Computed values

Formula, Space group, Theory, Remark, θD^el [K]
TiV2C2, Immm, HSE06, -, 808.4
Ga1 H6 Ti1, R-3m, r2SCAN, -, 687.3
TiPtAl2, P4/mmm, PBEsol, -, 373.6
MoFeIrGe, F-43m, r2SCAN, not the ground state, 358.9